DFT results

formula & symmetry & system & theory & result \\
\hline
ZnPdIrCa$_{2}$(100) & No. 44 & film thickness 8.3 Å & r2SCAN meta-GGA & work function 3.19 eV \\
TiGeN$_{2}$O(010) & No. 9 & film thickness 12.0 Å & DFT (PBEsol) & computed band gap 1.93 eV \\